Computed values

## Ca3InP3 (100) surface (Pnma), top layer half a layer of P, then Ca, Ca, P, Ca, InP, InP, Ca, P, Ca, Ca and 2 P, from the bulk band edges
DFT (r2SCAN) results
electron affinity: 2.3 eV

## Cd2TeSe (I-42d), Se vacancy, in the growth that favours it most
r2SCAN+rVV10 with HSE06 band edges results
remark: further charges may be stable
formation energy with Fermi level in mid gap: 1.45 eV